DFT results

orthorhombic Sc2NiPtP2 (Pmc2_1) was studied in DFT (r2SCAN), where its energy of formation equals -1.32 eV/atom.

orthorhombic ZnAlPSe (Pmn2_1) was studied in DFT (r2SCAN), where its energy of formation equals -0.75 eV/atom.

orthorhombic GeTa3Te6 (Cmc2_1) was studied in DFT (PBE), where its energy of formation equals -0.37 eV/atom.

Within r2SCANh, CaFe2O4-type strontium indate is found to have an energy of formation of -2.24 eV/atom.

Within DFT (r2SCAN), chalcopyrite Ga0.5Al0.5As is found to have an energy of formation of -0.54 eV/atom.

Within DFT (r2SCAN), tetragonal Nb2Ni3ZnSn3 (I-4m2) is found to have an energy of formation of -0.24 eV/atom.

Within DFT (r2SCAN), orthorhombic LuSeI (Pmmn) is found to have an energy of formation of -1.87 eV/atom.

Within DFT (PBE), trigonal platinum dibismuthide (P31m) is found to have an energy of formation of -0.22 eV/atom.

cubic EuIr2 (Fd-3m) was studied in DFT (PBE), where its energy of formation equals -0.54 eV/atom.

K2PtCr9S16 (P-1) was studied in DFT (r2SCAN), where its energy of formation equals -1.06 eV/atom.

Hf5Sn2Se12 (R-3m) was studied in r2SCAN+rVV10, where its energy of formation equals -1.29 eV/atom.

Within DFT (PBE), cubic NaHf4S8 (F-43m) is found to have an energy of formation of -1.52 eV/atom.

monoclinic KHSO5·H2O (C2/c) was studied in r2SCAN+rVV10, where its energy of formation equals -1.29 eV/atom.

Within DFT (r2SCAN), monoclinic Li2RaZn2O4 (C2/m) is found to have an energy of formation of -1.97 eV/atom.

Rb5NaP2 (P-6m2) was studied in LAK, where its energy of formation equals -0.29 eV/atom.

cubic Bi2ZnSe4 (Fd-3m) was studied in DFT (r2SCAN), where its energy of formation equals -0.47 eV/atom.